First-principles data

Q: What does HSE06 give for AlP (P42/mnm) (remark: doubtful: it includes the strain energy of another functional's geometry)?
A: The relative energy vs. the sphalerite-type polymorph is 70.56 meV per atom.